Simulation summary

DFT (LDA) gives Cu1 S2 (Pa-3) (Pa-3 symmetry before optimization) (remark: doubtful: it includes the strain energy of another functional's geometry) a ΔH_f of -0.30 eV per atom.
PBE+D3(BJ) gives Al2 C1 S1 (P3m1) a ΔH_f of -0.52 eV per atom.